the gas-phase dissociative ionization e⁻ + PH(NH2) → PH + NH2⁺ + 2 e⁻ was studied in CCSD(T)//ωB97X-D3(BJ) (remark: not checked against measurements; a structure keeps a stray imaginary mode), where its reaction threshold energy from thermochemistry at 0 K equals 14.35 eV.
Within r2SCAN meta-GGA, an H atom (neighbours In at 1.69 Å (which has 4 O); nearest O at 2.55 and 2.58 Å) at an O vacancy holding two H (charge 0; as two H on metals; the missing O was bonded to 2 In and 2 Zn; nearest metals In at 2.0 Å, Zn at 2.2 Å, In at 2.3 Å, Zn at 2.5 Å and Zn at 3.5 Å) in InGaZnO4 (amorphous, low density, 5.53 g/cm³) (remark: such values missed their lab check, which had only other elements; a learned potential made the glass) is found to have a ²H quadrupole coupling constant C_Q of 0.066 MHz and a quadrupole asymmetry parameter η of 0.03.
Within r2SCAN+rVV10, a free-standing (001) slab of polar orthorhombic (Pca21) ZrO2 with 6 cation layers (polar axis c, 1×2 cell, with 2 × (OH⁻ added on the positive face and H⁺ added on the negative face), doped with 2 N for O and 1 O vacancy per 53 Å² cell, dopants in the middle layers) (remark: not checked against measurements; the doped film is only metastable) is found to have a mean number of cations bound to N of 4, an average length of the bonds formed by nitrogen of 2.180 Å, an average Bader charge of N of -1.65 e, a N–N NN distance of 2.90 Å, a shortest N–V_O distance of 4.20 Å and an average change in bond vectors far from the dopants of 0.13 Å.
wurtzite AlN doped with 16.7% La on the cation sites ((0001) film at +3% biaxial strain, one quasi-random Al40La8N48 cell, uniform polarization reversal through the layered hexagonal structure) was studied in DFT (PBEsol) (remark: not checked against measurements), where its activation barrier for ferroelectric switching equals 264.3 meV per formula unit, its end-point energy difference of the switching path (final minus initial) at fixed dopant arrangement equals 8.2 meV per formula unit and its Psp (half the switching charge along c) equals 107.6 μC cm⁻².
Within r2SCAN+rVV10, a neutral In atom on Ga's site in clean GaN(10-10), strained by −3.0% in its plane (1.24 nm² cell) (remark: this method missed its lab check) is found to have an energy change on moving the atom from the sixth layer to the top layer of -0.46 eV, an E_seg(6→2), negative = favourable of 0.03 eV, an E_seg(6→3), negative = favourable of -0.13 eV and a segregation energy to the 4th atomic layer from the 6th (negative = energetically favored) of -0.01 eV.
the reaction N2H4* + Cl* → NH2NH* + HCl* on Mo(110) precovered with 5.3 Cl per nm² (1.12 nm² cell) was studied in harmonic transition-state theory on rev-vdW-DF2 (remark: this method missed its lab check on clean surfaces' barriers; the layer rearranges into a higher form than its reference, and a lower one may exist), where its base-10 logarithm of the per-site forward rate constant in s⁻¹ at 200 °C and unit coverages equals 1.1, its base-10 logarithm of the per-site forward rate constant in s⁻¹ at 300 °C and unit coverages equals 3.3 and its base-10 logarithm of the per-site forward rate constant in s⁻¹ at 400 °C and unit coverages equals 4.9.
Within rev-vdW-DF2, the conversion of adsorbed CHCHCHC(CH)CHC and adsorbed oxygen into adsorbed CCHCHC(CH)CHC and adsorbed OH on Ru(0001) (remark: not checked against measurements) is found to have an energy change of the surface reaction, each species adsorbed on its own of 0.39 eV.
Within rev-vdW-DF2, the reaction CpH* → (Cp)* + H* on Al/Rh-terminated RhAl(110) is found to have a TS C···H distance (bond cleavage) of 1.58 Å, a ν_imag of the transition state (magnitude, slab frozen) of 1195 cm-1, a net atomic Bader charges summed over the adsorbate in the transition state of -0.66 e and a zero-point vibrational energy correction to the forward reaction barrier of -0.18 eV.
Within r2SCAN+rVV10, Pca21-phase Hf0.5Zr0.5O2 with germanium on 3.12% of its cation sites and charge-uncompensated vacancies on 3.12% of its O sites (stress-free, one quasi-random Zr16Hf15GeO62 cell) is found to have an effective coordination number of Ge of 1.8, an average first-shell bond length of Ge of 2.028 Å, an effective coordination number of Hf of 6.6, an average first-shell bond length of Hf of 2.126 Å, an effective coordination number of Zr of 6.5 and an average first-shell bond length of Zr of 2.138 Å.
the gas-phase reaction NbBr → Nb + Br was studied in r2SCAN-D4//PBE0-D3(BJ) (remark: not checked against measurements; spin-orbit coupling is treated only roughly), where its bond dissociation enthalpy at 298 K equals 373.2 kJ mol⁻¹.
Br in place of one Si atom in the top plane of the Co/Si-terminated CoSi(100) surface (Br relaxes off the site) was studied in BEEF-vdW on rescaled rev-vdW-DF2 geometries (remark: the same calculation in rev-vdW-DF2 missed its lab check on pure metals; the clean slab may be magnetic), where its Br_Si defect formation energy with chemical potentials fixed by gas-phase HBr minus ½ H2 for Br and the elemental solid for Si equals 0.16 eV.
zb-ZnO:Ti with Ti on 2.08% of cation sites and compensating cation vacancies on 2.08% (stress-free, one quasi-random Zn46TiO48 cell) was studied in DFT (PBEsol) (remark: not checked against measurements), where its lattice parameter a equals 4.551 Å.
Within LAK on r2SCAN geometries, an In atom (bonded to 5 O; 2.12 Å from the defect) at an O vacancy (charge +2; the missing O was bonded to 4 In; nearest metals In at 1.7 Å, In at 2.1 Å, In at 2.3 Å, In at 2.5 Å and Zn at 3.2 Å) in amorphous In-Ga-Zn-O (In:Ga:Zn = 5:1:6) (remark: such values missed their lab check, which had only other elements; a learned potential made the glass; includes a lasting rearrangement of the glass) is found to have a C_Q(¹¹⁵In) of 188 MHz.
Within PBEsol on r2SCAN geometries, silver diffusing by the vacancy mechanism in cubic ruthenium monoaluminide (Pm-3m, cubic) (on Ru's site, paired with a vacancy of Ru) (remark: not checked against measurements; an upper bound; activation energies built on it missed their lab check) is found to have an activation energy for migration in three dimensions of 2.50 eV and a peak energy of the highest impurity–vacancy exchange step, measured from the most strongly bound impurity–vacancy pair of 1.79 eV.
Sb on La's site in hexagonal La2O3 (P-3m1) (in its lowest form at each charge) was studied in DD-r2SCAN (remark: not checked against measurements), where its relaxation volume in charge state +2 with the Fermi level at the valence band maximum equals 0.0 Å^3, its relaxation volume at charge +2, Fermi level at the bottom of the conduction band equals 1.0 Å^3, its dE_f/dε_∥ ((001) biaxial strain, tension positive, charge state +2, EF = E_VBM) equals 183 meV/%, its strain sensitivity of the defect formation energy under [100] uniaxial tensile stress, signed minimum over orientations (q = +2, Fermi level at VBM) equals 34 meV/% and its max ∂E_form/∂ε for [100] uniaxial stress, tension positive, maximum taken over orientations, charge state q = +2, εF = VBM equals 36 meV/%.
the gas-phase dissociation GeMe3(O2CH)⁻ (in loosely held pieces) → GeMe2(O2CH) + CH3⁻ was studied in ωB97M-V//ωB97X-D3(BJ) (remark: not checked against measurements; the ion is at best metastable), where its dissociation energy at 0 K equals 2.84 eV.